Computed values

We ran PBEsol on anatase-type ZrO2 (I41/amd) and found that its relative energy vs. the P42/nmc polymorph is 25.44 meV per atom.